Computed values

| crystal | functional | nearest surface Co distance from adsorbate Si [angstrom] | shortest bond between an Si atom of the adsorbate and an Si atom of the surface [angstrom] | nearest surface Co distance from adsorbate H [angstrom] | longest Si-H bond length in the adsorbate [angstrom] | largest Si-Si bond length inside the adsorbate [angstrom] |
|---|---|---|---|---|---|---|
| SiH3SiHSiH3* on Co/Si-terminated CoSi(100) | rev-vdW-DF2 | 2.29 | 2.78 | 1.54 | 1.87 | 2.43 |